{"formula": "chalcopyrite AgGaS2", "sg": "I-42d", "xc": "AMSET without the carriers' screening of phonons (r2SCAN's bands fitted to HSE06's, with spin-orbit coupling)", "AMSET electron drift mobility at T = 600 K [cm² V⁻¹ s⁻¹]": 104, "peak n-type thermoelectric power factor S²σ at 600 K from AMSET [μW/(cm K²)]": 4.5, "n-type Seebeck coefficient S (10¹⁹ cm⁻³, 600 K, AMSET) [μV K⁻¹]": -188, "zT_max (n-type, 600 K, assumed κ_lat)": 0.23, "μe (AMSET, 600 K, second-best axis) [cm² V⁻¹ s⁻¹]": 100, "1/τ_POP (electrons, pure crystal, 600 K) [per ps]": 70.8}
{"formula": "K8As2Te", "sg": "R-3m", "case": "temperature: 600, bands: hse06, carriers: electrons, doping: 19", "xc": "AMSET without the carriers' screening of phonons (r2SCAN's bands fitted to HSE06's, with spin-orbit coupling)", "AMSET electron drift mobility at T = 600 K [cm² V⁻¹ s⁻¹]": 28, "μe (AMSET, 600 K, second-best axis) [cm² V⁻¹ s⁻¹]": 28, "fraction of electron scattering due to polar phonons in the pure crystal at 600 K [%]": 100, "1/τ_POP (electrons, pure crystal, 600 K) [per ps]": 251.0, "electron mobility at n = 10¹⁹ cm⁻³ and 600 K (AMSET) [cm² V⁻¹ s⁻¹]": 26, "electrical conductivity at an electron concentration of 10¹⁹ cm⁻³ and 600 K (AMSET) [S/cm]": 41}
{"formula": "K2S7Sb4", "sg": "C2/c", "xc": "AMSET without the carriers' screening of phonons (r2SCAN's bands fitted to HSE06's, with spin-orbit coupling)", "AMSET electron drift mobility at T = 600 K [cm² V⁻¹ s⁻¹]": 6, "peak n-type thermoelectric power factor S²σ at 600 K from AMSET [μW/(cm K²)]": 5.1, "n-type Seebeck coefficient S (10¹⁹ cm⁻³, 600 K, AMSET) [μV K⁻¹]": -425, "zT_max (n-type, 600 K, assumed κ_lat)": 0.27, "μe (AMSET, 600 K, second-best axis) [cm² V⁻¹ s⁻¹]": 5, "1/τ_POP (electrons, pure crystal, 600 K) [per ps]": 368.3}
{"formula": "Cu2BeGeSe4", "sg": "I-4", "case": "temperature: 600, bands: hse06, carriers: electrons, doping: 19", "xc": "AMSET without the carriers' screening of phonons (r2SCAN's bands fitted to HSE06's, with spin-orbit coupling)", "AMSET electron drift mobility at T = 600 K [cm² V⁻¹ s⁻¹]": 122, "μe (AMSET, 600 K, second-best axis) [cm² V⁻¹ s⁻¹]": 125, "fraction of electron scattering due to polar phonons in the pure crystal at 600 K [%]": 83, "1/τ_POP (electrons, pure crystal, 600 K) [per ps]": 32.0, "electron mobility at n = 10¹⁹ cm⁻³ and 600 K (AMSET) [cm² V⁻¹ s⁻¹]": 82, "electrical conductivity at an electron concentration of 10¹⁹ cm⁻³ and 600 K (AMSET) [S/cm]": 131}
{"formula": "cubic AlAs", "xc": "AMSET without the carriers' screening of phonons (r2SCAN's bands fitted to HSE06's, with spin-orbit coupling)", "AMSET electron drift mobility at T = 600 K [cm² V⁻¹ s⁻¹]": 121, "peak n-type thermoelectric power factor S²σ at 600 K from AMSET [μW/(cm K²)]": 26.2, "n-type Seebeck coefficient S (10¹⁹ cm⁻³, 600 K, AMSET) [μV K⁻¹]": -344, "zT_max (n-type, 600 K, assumed κ_lat)": 0.93, "μe (AMSET, 600 K, second-best axis) [cm² V⁻¹ s⁻¹]": 121, "1/τ_POP (electrons, pure crystal, 600 K) [per ps]": 37.2}
{"formula": "Cd2SeTe2Zn", "sg": "Cmc21", "xc": "AMSET without the carriers' screening of phonons (r2SCAN's bands fitted to HSE06's, with spin-orbit coupling)", "AMSET electron drift mobility at T = 600 K [cm² V⁻¹ s⁻¹]": 207, "peak n-type thermoelectric power factor S²σ at 600 K from AMSET [μW/(cm K²)]": 4.9, "n-type Seebeck coefficient S (10¹⁹ cm⁻³, 600 K, AMSET) [μV K⁻¹]": -140, "zT_max (n-type, 600 K, assumed κ_lat)": 0.24, "μe (AMSET, 600 K, second-best axis) [cm² V⁻¹ s⁻¹]": 198, "1/τ_POP (electrons, pure crystal, 600 K) [per ps]": 65.3}
{"formula": "Na2S3Si", "sg": "Cmc21", "xc": "AMSET without the carriers' screening of phonons (r2SCAN's bands fitted to HSE06's, with spin-orbit coupling)", "AMSET electron drift mobility at T = 600 K [cm² V⁻¹ s⁻¹]": 3, "peak n-type thermoelectric power factor S²σ at 600 K from AMSET [μW/(cm K²)]": 4.0, "n-type Seebeck coefficient S (10¹⁹ cm⁻³, 600 K, AMSET) [μV K⁻¹]": -472, "zT_max (n-type, 600 K, assumed κ_lat)": 0.22, "μe (AMSET, 600 K, second-best axis) [cm² V⁻¹ s⁻¹]": 3, "1/τ_POP (electrons, pure crystal, 600 K) [per ps]": 481.1}
{"formula": "CdCu2S2SiTe2", "sg": "C2", "xc": "AMSET without the carriers' screening of phonons (r2SCAN's bands fitted to HSE06's, with spin-orbit coupling)", "AMSET electron drift mobility at T = 600 K [cm² V⁻¹ s⁻¹]": 181, "n-type Seebeck coefficient S (10¹⁹ cm⁻³, 600 K, AMSET) [μV K⁻¹]": -183, "μe (AMSET, 600 K, second-best axis) [cm² V⁻¹ s⁻¹]": 188, "1/τ_POP (electrons, pure crystal, 600 K) [per ps]": 44.7, "fraction of electron scattering due to polar phonons in the pure crystal at 600 K [%]": 93, "n-type power factor anisotropy at 600 K (AMSET, best-axis peak over worst-axis value at the same doping)": 1.3}
{"formula": "BeCdSi2P4", "sg": "I-4", "xc": "AMSET without the carriers' screening of phonons (r2SCAN's bands fitted to HSE06's, with spin-orbit coupling)", "AMSET electron drift mobility at T = 600 K [cm² V⁻¹ s⁻¹]": 118, "peak n-type thermoelectric power factor S²σ at 600 K from AMSET [μW/(cm K²)]": 43.8, "n-type Seebeck coefficient S (10¹⁹ cm⁻³, 600 K, AMSET) [μV K⁻¹]": -408, "zT_max (n-type, 600 K, assumed κ_lat)": 1.38, "μe (AMSET, 600 K, second-best axis) [cm² V⁻¹ s⁻¹]": 104, "1/τ_POP (electrons, pure crystal, 600 K) [per ps]": 27.6}
{"formula": "BCu2GaS4", "sg": "I-4", "xc": "AMSET without the carriers' screening of phonons (r2SCAN's bands fitted to HSE06's, with spin-orbit coupling)", "AMSET electron drift mobility at T = 600 K [cm² V⁻¹ s⁻¹]": 54, "peak n-type thermoelectric power factor S²σ at 600 K from AMSET [μW/(cm K²)]": 24.0, "n-type Seebeck coefficient S (10¹⁹ cm⁻³, 600 K, AMSET) [μV K⁻¹]": -358, "zT_max (n-type, 600 K, assumed κ_lat)": 0.69, "μe (AMSET, 600 K, second-best axis) [cm² V⁻¹ s⁻¹]": 63, "1/τ_POP (electrons, pure crystal, 600 K) [per ps]": 55.5}
{"formula": "Mg2SSe", "sg": "P-4m2", "xc": "AMSET without the carriers' screening of phonons (r2SCAN's bands fitted to HSE06's, with spin-orbit coupling)", "AMSET electron drift mobility at T = 600 K [cm² V⁻¹ s⁻¹]": 43, "peak n-type thermoelectric power factor S²σ at 600 K from AMSET [μW/(cm K²)]": 2.8, "n-type Seebeck coefficient S (10¹⁹ cm⁻³, 600 K, AMSET) [μV K⁻¹]": -214, "zT_max (n-type, 600 K, assumed κ_lat)": 0.14, "μe (AMSET, 600 K, second-best axis) [cm² V⁻¹ s⁻¹]": 42, "1/τ_POP (electrons, pure crystal, 600 K) [per ps]": 140.8}
{"formula": "Ba2SnTe3", "sg": "C2/m", "case": "temperature: 600, bands: hse06, carriers: electrons, doping: 19", "xc": "AMSET without the carriers' screening of phonons (r2SCAN's bands fitted to HSE06's, with spin-orbit coupling)", "AMSET electron drift mobility at T = 600 K [cm² V⁻¹ s⁻¹]": 13, "μe (AMSET, 600 K, second-best axis) [cm² V⁻¹ s⁻¹]": 13, "fraction of electron scattering due to polar phonons in the pure crystal at 600 K [%]": 97, "1/τ_POP (electrons, pure crystal, 600 K) [per ps]": 300.8, "electron mobility at n = 10¹⁹ cm⁻³ and 600 K (AMSET) [cm² V⁻¹ s⁻¹]": 13, "electrical conductivity at an electron concentration of 10¹⁹ cm⁻³ and 600 K (AMSET) [S/cm]": 20}
{"formula": "GaNaTe2", "sg": "I4/mcm", "xc": "AMSET without the carriers' screening of phonons (r2SCAN's bands fitted to HSE06's, with spin-orbit coupling)", "AMSET electron drift mobility at T = 600 K [cm² V⁻¹ s⁻¹]": 49, "peak n-type thermoelectric power factor S²σ at 600 K from AMSET [μW/(cm K²)]": 4.2, "n-type Seebeck coefficient S (10¹⁹ cm⁻³, 600 K, AMSET) [μV K⁻¹]": -216, "zT_max (n-type, 600 K, assumed κ_lat)": 0.20, "μe (AMSET, 600 K, second-best axis) [cm² V⁻¹ s⁻¹]": 46, "1/τ_POP (electrons, pure crystal, 600 K) [per ps]": 144.0}
{"formula": "AgInS4Zn2", "sg": "I-42m", "xc": "AMSET without the carriers' screening of phonons (r2SCAN's bands fitted to HSE06's, with spin-orbit coupling)", "AMSET electron drift mobility at T = 600 K [cm² V⁻¹ s⁻¹]": 94, "peak n-type thermoelectric power factor S²σ at 600 K from AMSET [μW/(cm K²)]": 4.0, "n-type Seebeck coefficient S (10¹⁹ cm⁻³, 600 K, AMSET) [μV K⁻¹]": -184, "zT_max (n-type, 600 K, assumed κ_lat)": 0.20, "μe (AMSET, 600 K, second-best axis) [cm² V⁻¹ s⁻¹]": 93, "1/τ_POP (electrons, pure crystal, 600 K) [per ps]": 85.9}
{"formula": "wurtz-stannite CdCu2S4Si", "xc": "AMSET without the carriers' screening of phonons (r2SCAN's bands fitted to HSE06's, with spin-orbit coupling)", "AMSET electron drift mobility at T = 600 K [cm² V⁻¹ s⁻¹]": 75, "peak n-type thermoelectric power factor S²σ at 600 K from AMSET [μW/(cm K²)]": 4.8, "n-type Seebeck coefficient S (10¹⁹ cm⁻³, 600 K, AMSET) [μV K⁻¹]": -216, "zT_max (n-type, 600 K, assumed κ_lat)": 0.24, "μe (AMSET, 600 K, second-best axis) [cm² V⁻¹ s⁻¹]": 76, "1/τ_POP (electrons, pure crystal, 600 K) [per ps]": 82.0}
{"formula": "CaO7P2Pd", "sg": "Imma", "xc": "AMSET without the carriers' screening of phonons (r2SCAN's bands fitted to HSE06's, with spin-orbit coupling)", "AMSET electron drift mobility at T = 600 K [cm² V⁻¹ s⁻¹]": 0.0, "peak n-type thermoelectric power factor S²σ at 600 K from AMSET [μW/(cm K²)]": 0.3, "n-type Seebeck coefficient S (10¹⁹ cm⁻³, 600 K, AMSET) [μV K⁻¹]": -522, "zT_max (n-type, 600 K, assumed κ_lat)": 0.02, "μe (AMSET, 600 K, second-best axis) [cm² V⁻¹ s⁻¹]": 0.0, "1/τ_POP (electrons, pure crystal, 600 K) [per ps]": 1454.3}
{"formula": "CsI2In", "sg": "P21/c", "xc": "AMSET without the carriers' screening of phonons (r2SCAN's bands fitted to HSE06's, with spin-orbit coupling)", "AMSET electron drift mobility at T = 600 K [cm² V⁻¹ s⁻¹]": 2, "peak n-type thermoelectric power factor S²σ at 600 K from AMSET [μW/(cm K²)]": 1.5, "n-type Seebeck coefficient S (10¹⁹ cm⁻³, 600 K, AMSET) [μV K⁻¹]": -371, "zT_max (n-type, 600 K, assumed κ_lat)": 0.08, "μe (AMSET, 600 K, second-best axis) [cm² V⁻¹ s⁻¹]": 3, "1/τ_POP (electrons, pure crystal, 600 K) [per ps]": 794.4}
{"formula": "Ag2BeSiTe4", "sg": "I-4", "xc": "AMSET without the carriers' screening of phonons (r2SCAN's bands fitted to HSE06's, with spin-orbit coupling)", "AMSET electron drift mobility at T = 600 K [cm² V⁻¹ s⁻¹]": 68, "n-type Seebeck coefficient S (10¹⁹ cm⁻³, 600 K, AMSET) [μV K⁻¹]": -320, "μe (AMSET, 600 K, second-best axis) [cm² V⁻¹ s⁻¹]": 73, "1/τ_POP (electrons, pure crystal, 600 K) [per ps]": 51.7, "fraction of electron scattering due to polar phonons in the pure crystal at 600 K [%]": 85, "electrical conductivity at an electron concentration of 10¹⁹ cm⁻³ and 600 K (AMSET) [S/cm]": 78}
{"formula": "Ba5In4S7Te4", "sg": "Imm2", "xc": "AMSET without the carriers' screening of phonons (r2SCAN's bands fitted to HSE06's, with spin-orbit coupling)", "AMSET electron drift mobility at T = 600 K [cm² V⁻¹ s⁻¹]": 31, "peak n-type thermoelectric power factor S²σ at 600 K from AMSET [μW/(cm K²)]": 2.2, "n-type Seebeck coefficient S (10¹⁹ cm⁻³, 600 K, AMSET) [μV K⁻¹]": -213, "zT_max (n-type, 600 K, assumed κ_lat)": 0.12, "μe (AMSET, 600 K, second-best axis) [cm² V⁻¹ s⁻¹]": 18, "1/τ_POP (electrons, pure crystal, 600 K) [per ps]": 203.8}
{"formula": "Ag2CdS4Si", "sg": "Pc", "case": "temperature: 600, bands: hse06, carriers: electrons, doping: 19", "xc": "AMSET without the carriers' screening of phonons (r2SCAN's bands fitted to HSE06's, with spin-orbit coupling)", "AMSET electron drift mobility at T = 600 K [cm² V⁻¹ s⁻¹]": 57, "μe (AMSET, 600 K, second-best axis) [cm² V⁻¹ s⁻¹]": 55, "fraction of electron scattering due to polar phonons in the pure crystal at 600 K [%]": 93, "1/τ_POP (electrons, pure crystal, 600 K) [per ps]": 115.8, "electron mobility at n = 10¹⁹ cm⁻³ and 600 K (AMSET) [cm² V⁻¹ s⁻¹]": 47, "electrical conductivity at an electron concentration of 10¹⁹ cm⁻³ and 600 K (AMSET) [S/cm]": 75}
{"formula": "wurtzite-stannite Cu2MgSe4Si", "xc": "AMSET without the carriers' screening of phonons (r2SCAN's bands fitted to HSE06's, with spin-orbit coupling)", "AMSET electron drift mobility at T = 600 K [cm² V⁻¹ s⁻¹]": 177, "peak n-type thermoelectric power factor S²σ at 600 K from AMSET [μW/(cm K²)]": 5.8, "n-type Seebeck coefficient S (10¹⁹ cm⁻³, 600 K, AMSET) [μV K⁻¹]": -181, "zT_max (n-type, 600 K, assumed κ_lat)": 0.29, "μe (AMSET, 600 K, second-best axis) [cm² V⁻¹ s⁻¹]": 183, "1/τ_POP (electrons, pure crystal, 600 K) [per ps]": 44.5}
{"formula": "MgS5Zn4", "sg": "I-4", "case": "temperature: 600, bands: hse06, carriers: electrons, doping: 19", "xc": "AMSET without the carriers' screening of phonons (r2SCAN's bands fitted to HSE06's, with spin-orbit coupling)", "AMSET electron drift mobility at T = 600 K [cm² V⁻¹ s⁻¹]": 68, "μe (AMSET, 600 K, second-best axis) [cm² V⁻¹ s⁻¹]": 68, "fraction of electron scattering due to polar phonons in the pure crystal at 600 K [%]": 95, "1/τ_POP (electrons, pure crystal, 600 K) [per ps]": 105.0, "electron mobility at n = 10¹⁹ cm⁻³ and 600 K (AMSET) [cm² V⁻¹ s⁻¹]": 50, "electrical conductivity at an electron concentration of 10¹⁹ cm⁻³ and 600 K (AMSET) [S/cm]": 80}
{"formula": "Lu2PbTe4", "sg": "P2/m", "case": "temperature: 600, carriers: electrons, doping: 19", "xc": "AMSET, without screening, in r2SCAN with spin-orbit coupling", "AMSET electron drift mobility at T = 600 K [cm² V⁻¹ s⁻¹]": 19, "n-type Seebeck coefficient S (10¹⁹ cm⁻³, 600 K, AMSET) [μV K⁻¹]": -410, "peak n-type thermoelectric power factor S²σ at 600 K from AMSET [μW/(cm K²)]": 14.0}
{"formula": "In2STe2", "sg": "Cc", "case": "temperature: 600, bands: hse06, carriers: electrons, doping: 19", "xc": "AMSET without the carriers' screening of phonons (r2SCAN's bands fitted to HSE06's, with spin-orbit coupling)", "AMSET electron drift mobility at T = 600 K [cm² V⁻¹ s⁻¹]": 76, "μe (AMSET, 600 K, second-best axis) [cm² V⁻¹ s⁻¹]": 73, "fraction of electron scattering due to polar phonons in the pure crystal at 600 K [%]": 96, "1/τ_POP (electrons, pure crystal, 600 K) [per ps]": 98.7, "electron mobility at n = 10¹⁹ cm⁻³ and 600 K (AMSET) [cm² V⁻¹ s⁻¹]": 61, "electrical conductivity at an electron concentration of 10¹⁹ cm⁻³ and 600 K (AMSET) [S/cm]": 97}
{"formula": "BeCuGaSe3", "sg": "C2221", "case": "temperature: 600, bands: hse06, carriers: electrons, doping: 19", "xc": "AMSET without the carriers' screening of phonons (r2SCAN's bands fitted to HSE06's, with spin-orbit coupling)", "AMSET electron drift mobility at T = 600 K [cm² V⁻¹ s⁻¹]": 171, "μe (AMSET, 600 K, second-best axis) [cm² V⁻¹ s⁻¹]": 186, "fraction of electron scattering due to polar phonons in the pure crystal at 600 K [%]": 93, "1/τ_POP (electrons, pure crystal, 600 K) [per ps]": 44.1, "electron mobility at n = 10¹⁹ cm⁻³ and 600 K (AMSET) [cm² V⁻¹ s⁻¹]": 104, "electrical conductivity at an electron concentration of 10¹⁹ cm⁻³ and 600 K (AMSET) [S/cm]": 167}
{"formula": "Cd4STe3", "sg": "Pmm2", "xc": "AMSET without the carriers' screening of phonons (r2SCAN's bands fitted to HSE06's, with spin-orbit coupling)", "AMSET electron drift mobility at T = 600 K [cm² V⁻¹ s⁻¹]": 177, "peak n-type thermoelectric power factor S²σ at 600 K from AMSET [μW/(cm K²)]": 3.9, "n-type Seebeck coefficient S (10¹⁹ cm⁻³, 600 K, AMSET) [μV K⁻¹]": -140, "zT_max (n-type, 600 K, assumed κ_lat)": 0.20, "μe (AMSET, 600 K, second-best axis) [cm² V⁻¹ s⁻¹]": 176, "1/τ_POP (electrons, pure crystal, 600 K) [per ps]": 71.4}
{"formula": "CaHfN2", "sg": "R-3m", "xc": "AMSET without the carriers' screening of phonons (r2SCAN's bands fitted to HSE06's, with spin-orbit coupling)", "AMSET electron drift mobility at T = 600 K [cm² V⁻¹ s⁻¹]": 48, "peak n-type thermoelectric power factor S²σ at 600 K from AMSET [μW/(cm K²)]": 12.8, "n-type Seebeck coefficient S (10¹⁹ cm⁻³, 600 K, AMSET) [μV K⁻¹]": -310, "zT_max (n-type, 600 K, assumed κ_lat)": 0.50, "μe (AMSET, 600 K, second-best axis) [cm² V⁻¹ s⁻¹]": 50, "1/τ_POP (electrons, pure crystal, 600 K) [per ps]": 111.8}
{"formula": "BiO3Sr", "sg": "P21/c", "xc": "AMSET without the carriers' screening of phonons (r2SCAN's bands fitted to HSE06's, with spin-orbit coupling)", "AMSET electron drift mobility at T = 600 K [cm² V⁻¹ s⁻¹]": 23, "peak n-type thermoelectric power factor S²σ at 600 K from AMSET [μW/(cm K²)]": 5.5, "n-type Seebeck coefficient S (10¹⁹ cm⁻³, 600 K, AMSET) [μV K⁻¹]": -262, "zT_max (n-type, 600 K, assumed κ_lat)": 0.20, "μe (AMSET, 600 K, second-best axis) [cm² V⁻¹ s⁻¹]": 21, "1/τ_POP (electrons, pure crystal, 600 K) [per ps]": 187.3}
{"formula": "SbSe2", "sg": "Cmc21", "xc": "AMSET without the carriers' screening of phonons (r2SCAN's bands fitted to HSE06's, with spin-orbit coupling)", "AMSET electron drift mobility at T = 600 K [cm² V⁻¹ s⁻¹]": 40, "peak n-type thermoelectric power factor S²σ at 600 K from AMSET [μW/(cm K²)]": 22.8, "n-type Seebeck coefficient S (10¹⁹ cm⁻³, 600 K, AMSET) [μV K⁻¹]": -372, "zT_max (n-type, 600 K, assumed κ_lat)": 0.77, "μe (AMSET, 600 K, second-best axis) [cm² V⁻¹ s⁻¹]": 30, "1/τ_POP (electrons, pure crystal, 600 K) [per ps]": 133.1}
{"formula": "AlLiSe2", "sg": "Pna21", "xc": "AMSET without the carriers' screening of phonons (r2SCAN's bands fitted to HSE06's, with spin-orbit coupling)", "AMSET electron drift mobility at T = 600 K [cm² V⁻¹ s⁻¹]": 41, "peak n-type thermoelectric power factor S²σ at 600 K from AMSET [μW/(cm K²)]": 6.7, "n-type Seebeck coefficient S (10¹⁹ cm⁻³, 600 K, AMSET) [μV K⁻¹]": -262, "zT_max (n-type, 600 K, assumed κ_lat)": 0.24, "μe (AMSET, 600 K, second-best axis) [cm² V⁻¹ s⁻¹]": 39, "1/τ_POP (electrons, pure crystal, 600 K) [per ps]": 111.7}
{"formula": "CdMg4Se5", "sg": "P3m1", "xc": "AMSET without the carriers' screening of phonons (r2SCAN's bands fitted to HSE06's, with spin-orbit coupling)", "AMSET electron drift mobility at T = 600 K [cm² V⁻¹ s⁻¹]": 37, "peak n-type thermoelectric power factor S²σ at 600 K from AMSET [μW/(cm K²)]": 1.8, "n-type Seebeck coefficient S (10¹⁹ cm⁻³, 600 K, AMSET) [μV K⁻¹]": -196, "zT_max (n-type, 600 K, assumed κ_lat)": 0.10, "μe (AMSET, 600 K, second-best axis) [cm² V⁻¹ s⁻¹]": 53, "1/τ_POP (electrons, pure crystal, 600 K) [per ps]": 150.4}
{"formula": "chalcopyrite CuGaS2", "xc": "AMSET without the carriers' screening of phonons (r2SCAN's bands fitted to HSE06's, with spin-orbit coupling)", "AMSET electron drift mobility at T = 600 K [cm² V⁻¹ s⁻¹]": 156, "peak n-type thermoelectric power factor S²σ at 600 K from AMSET [μW/(cm K²)]": 6.2, "n-type Seebeck coefficient S (10¹⁹ cm⁻³, 600 K, AMSET) [μV K⁻¹]": -191, "zT_max (n-type, 600 K, assumed κ_lat)": 0.30, "μe (AMSET, 600 K, second-best axis) [cm² V⁻¹ s⁻¹]": 152, "1/τ_POP (electrons, pure crystal, 600 K) [per ps]": 46.7}